First-principles data

According to HSE06, orthorhombic BiLi9Sb2 (Immm, no. 71) (+1.5% isotropic strain within the (001) plane) (remark: doubtful) has an effective mass of electrons of 0.33 m_e.